Simulation summary

amorphous InGaZnO4 (cooled at 3 K/ps), O atom (bonded to 2 In and 1 Ga; 3.97 Å from the defect) at interstitial H (charge -1; as H on metal; nearest metals Ga at 1.6 Å, Zn at 2.0 Å, Zn at 2.4 Å, Ga at 3.1 Å and Zn at 3.1 Å) by DFT-r2SCAN (remark: not checked against measurements; a learned potential made the glass; usually not the lowest form at this charge; without the cell's charged background, about 0.2 eV higher per unit of positive charge; with the core hole its sign may differ) → initial-state chemical shift of the O 1s binding energy from its mean in the defect-free film -0.76 eV, defect-induced initial-state shift in the O 1s binding energy of the same atom 0.10 eV
amorphous mixed oxide of indium, gallium and zinc in the atomic proportions 3:1:2, O atom (bonded to 3 In and 1 Zn; 3.34 Å from the defect) at an O vacancy holding one H (charge +1; as H on metal; the missing O was bonded to 4 In; nearest metals In at 2.1 Å, In at 2.3 Å, In at 2.3 Å, In at 2.5 Å and Ga at 3.5 Å) by DFT-r2SCAN (remark: not checked against measurements; a learned potential made the glass; without the cell's charged background, about 0.2 eV higher per unit of positive charge; with the core hole its sign may differ) → initial-state chemical shift of the O 1s binding energy from its mean in the defect-free film -0.36 eV, defect-induced initial-state shift in the O 1s binding energy of the same atom 0.03 eV
amorphous mixed oxide of indium, gallium and zinc in the atomic proportions 1:2:1, O atom (bonded to 1 Ga and 2 Zn; 3.88 Å from the defect) at interstitial H (charge -1; as H on metal; nearest metals Zn at 1.5 Å, Ga at 2.1 Å, In at 3.3 Å, Zn at 3.4 Å and Ga at 3.5 Å) by DFT-r2SCAN (remark: not checked against measurements; a learned potential made the glass; usually not the lowest form at this charge; includes a lasting rearrangement of the glass; without the cell's charged background, about 0.2 eV higher per unit of positive charge; with the core hole its sign may differ) → initial-state chemical shift of the O 1s binding energy from its mean in the defect-free film -0.69 eV, defect-induced initial-state shift in the O 1s binding energy of the same atom -0.14 eV
amorphous In-Ga-O with In:Ga = 2:1, O atom (bonded to 2 In and 1 Ga; 3.18 Å from the defect) at an O vacancy holding one H (charge +1; as H on metal; the missing O was bonded to 2 In and 1 Ga; nearest metals In at 2.0 Å, In at 2.1 Å, Ga at 2.8 Å, In at 3.1 Å and Ga at 3.2 Å) by DFT-r2SCAN (remark: not checked against measurements; a learned potential made the glass; includes a lasting rearrangement of the glass; without the cell's charged background, about 0.2 eV higher per unit of positive charge; with the core hole its sign may differ) → initial-state chemical shift of the O 1s binding energy from its mean in the defect-free film -0.58 eV, defect-induced initial-state shift in the O 1s binding energy of the same atom -0.07 eV
amorphous In-Ga-Zn oxide (In:Ga:Zn = 10:1:1), O atom (bonded to 3 In and 1 Ga; 2.97 Å from the defect) at an O vacancy (charge 0; the missing O was bonded to 4 In; nearest metals In at 1.7 Å, In at 2.3 Å, In at 2.6 Å, In at 2.7 Å and Ga at 3.4 Å) by DFT-r2SCAN (remark: not checked against measurements; a learned potential made the glass; it may ionize in a larger cell; with the core hole its sign may differ) → initial-state chemical shift of the O 1s binding energy from its mean in the defect-free film 0.08 eV, defect-induced initial-state shift in the O 1s binding energy of the same atom 0.03 eV
amorphous In-Zn-O with In:Zn = 2:1, O atom (bonded to 3 In; 3.59 Å from the defect) at interstitial H (charge +1; as a hydroxyl; nearest metals Zn at 2.7 Å, In at 2.7 Å, In at 2.9 Å, Zn at 3.0 Å and In at 3.2 Å) by DFT-r2SCAN (remark: not checked against measurements; a learned potential made the glass; without the cell's charged background, about 0.2 eV higher per unit of positive charge; with the core hole its sign may differ) → initial-state chemical shift of the O 1s binding energy from its mean in the defect-free film -0.20 eV, defect-induced initial-state shift in the O 1s binding energy of the same atom 0.00 eV
amorphous In-Zn-O with In:Zn = 1:1, O atom (bonded to 1 In and 3 Zn; 3.96 Å from the defect) at an O vacancy holding one H (charge -1; as H on metal; the missing O was bonded to 2 In and 1 Zn; nearest metals In at 1.9 Å, Zn at 2.1 Å, In at 2.2 Å, In at 3.2 Å and Zn at 3.6 Å) by DFT-r2SCAN (remark: not checked against measurements; a learned potential made the glass; the structure isn't a minimum in HSE06; it may ionize in a larger cell; metals trap two of the electrons, and in HSE06 such forms are almost never as stable as charge +1; without the cell's charged background, about 0.2 eV higher per unit of positive charge; with the core hole its sign may differ) → initial-state chemical shift of the O 1s binding energy from its mean in the defect-free film -0.31 eV, defect-induced initial-state shift in the O 1s binding energy of the same atom -0.13 eV
amorphous mixed oxide of indium, gallium and zinc in the atomic proportions 5:1:6, O atom (bonded to 1 In and 2 Zn; to 2 In and 2 Zn without the defect; 3.41 Å from the defect) at interstitial H (charge -1; as H on metal; nearest metals Zn at 1.6 Å, Zn at 1.7 Å, In at 2.7 Å, In at 3.4 Å and Ga at 3.6 Å) by DFT-r2SCAN (remark: not checked against measurements; a learned potential made the glass; usually not the lowest form at this charge; includes a lasting rearrangement of the glass; without the cell's charged background, about 0.2 eV higher per unit of positive charge; with the core hole its sign may differ) → initial-state chemical shift of the O 1s binding energy from its mean in the defect-free film -0.49 eV, defect-induced initial-state shift in the O 1s binding energy of the same atom -0.35 eV
amorphous In-Ga oxide (In:Ga = 1:1), O atom (bonded to 2 In and 1 Ga; 2.60 Å from the defect) at an O vacancy holding two H (charge 0; as two H on metals; the missing O was bonded to 1 In and 2 Ga; nearest metals Ga at 1.9 Å, Ga at 2.0 Å, In at 2.2 Å, In at 3.5 Å and Ga at 3.7 Å) by DFT-r2SCAN (remark: not checked against measurements; a learned potential made the glass; with the core hole its sign may differ) → initial-state chemical shift of the O 1s binding energy from its mean in the defect-free film -0.27 eV, defect-induced initial-state shift in the O 1s binding energy of the same atom -0.12 eV
amorphous mixed oxide of indium, gallium and zinc in the atomic proportions 4:1:1, O atom (bonded to 2 In, 1 Ga and 1 Zn; 3.50 Å from the defect) at interstitial H (charge -1; as a hydroxyl; nearest metals In at 2.5 Å, Zn at 2.6 Å, In at 2.7 Å, In at 2.7 Å and In at 3.0 Å) by DFT-r2SCAN (remark: not checked against measurements; a learned potential made the glass; it may ionize in a larger cell; metals trap two of the electrons, and in HSE06 such forms are almost never as stable as charge +1; without the cell's charged background, about 0.2 eV higher per unit of positive charge; with the core hole its sign may differ) → initial-state chemical shift of the O 1s binding energy from its mean in the defect-free film 0.07 eV, defect-induced initial-state shift in the O 1s binding energy of the same atom -0.28 eV
amorphous In-Ga oxide (In:Ga = 3:1), O atom (bonded to 4 In; 3.53 Å from the defect) at interstitial H (charge -1; as a hydroxyl; nearest metals In at 2.6 Å, Ga at 2.8 Å, Ga at 2.8 Å, In at 2.9 Å and Ga at 3.0 Å) by DFT-r2SCAN (remark: not checked against measurements; a learned potential made the glass; it may ionize in a larger cell; metals trap two of the electrons, and in HSE06 such forms are almost never as stable as charge +1; without the cell's charged background, about 0.2 eV higher per unit of positive charge; with the core hole its sign may differ) → initial-state chemical shift of the O 1s binding energy from its mean in the defect-free film 0.41 eV, defect-induced initial-state shift in the O 1s binding energy of the same atom -0.25 eV
amorphous In-Ga-Zn oxide (In:Ga:Zn = 1:1:2), O atom (bonded to 2 In and 2 Zn; 3.54 Å from the defect) at interstitial H (charge -1; as H on metal; nearest metals Zn at 1.7 Å, Zn at 1.7 Å, Zn at 2.7 Å, In at 2.9 Å and Zn at 3.0 Å) by DFT-r2SCAN (remark: not checked against measurements; a learned potential made the glass; usually not the lowest form at this charge; without the cell's charged background, about 0.2 eV higher per unit of positive charge; with the core hole its sign may differ) → initial-state chemical shift of the O 1s binding energy from its mean in the defect-free film -0.31 eV, defect-induced initial-state shift in the O 1s binding energy of the same atom 0.22 eV
amorphous In-Ga-Zn oxide (In:Ga:Zn = 2:1:1), O atom (bonded to 2 In and 1 Ga; 3.67 Å from the defect) at an O vacancy holding one H (charge +1; as H on metal; the missing O was bonded to 3 In and 1 Zn; nearest metals In at 1.9 Å, In at 2.5 Å, Zn at 2.6 Å, In at 2.7 Å and In at 3.3 Å) by DFT-r2SCAN (remark: not checked against measurements; a learned potential made the glass; includes a lasting rearrangement of the glass; without the cell's charged background, about 0.2 eV higher per unit of positive charge; with the core hole its sign may differ) → initial-state chemical shift of the O 1s binding energy from its mean in the defect-free film 0.04 eV, defect-induced initial-state shift in the O 1s binding energy of the same atom 0.04 eV
amorphous In-Zn-O with In:Zn = 5:1, O atom (bonded to 4 In; 3.04 Å from the defect) at interstitial H (charge -1; as a hydroxyl; nearest metals In at 2.7 Å, In at 2.8 Å, In at 2.8 Å, In at 2.8 Å and In at 2.9 Å) by DFT-r2SCAN (remark: not checked against measurements; a learned potential made the glass; metals trap two of the electrons, and in HSE06 such forms are almost never as stable as charge +1; includes a lasting rearrangement of the glass; without the cell's charged background, about 0.2 eV higher per unit of positive charge; with the core hole its sign may differ) → initial-state chemical shift of the O 1s binding energy from its mean in the defect-free film 0.22 eV, defect-induced initial-state shift in the O 1s binding energy of the same atom -0.15 eV
amorphous In-Ga-Zn oxide (In:Ga:Zn = 2:1:2), O atom (bonded to 3 In and 1 Ga; 3.31 Å from the defect) at an O vacancy (charge 0; the missing O was bonded to 1 In and 2 Ga; nearest metals Ga at 1.6 Å, Ga at 1.6 Å, In at 2.7 Å, Ga at 3.2 Å and Zn at 3.3 Å) by DFT-r2SCAN (remark: not checked against measurements; a learned potential made the glass; with the core hole its sign may differ) → initial-state chemical shift of the O 1s binding energy from its mean in the defect-free film 0.09 eV, defect-induced initial-state shift in the O 1s binding energy of the same atom -0.22 eV
amorphous In-Zn oxide (In:Zn = 1:5), O atom (bonded to 1 In and 3 Zn; 3.50 Å from the defect) at an O vacancy (charge 0; the missing O was bonded to 1 In and 3 Zn; nearest metals Zn at 1.6 Å, Zn at 1.7 Å, In at 2.2 Å, Zn at 2.6 Å and Zn at 3.1 Å) by DFT-r2SCAN (remark: not checked against measurements; a learned potential made the glass; with the core hole its sign may differ) → initial-state chemical shift of the O 1s binding energy from its mean in the defect-free film 0.28 eV, defect-induced initial-state shift in the O 1s binding energy of the same atom -0.23 eV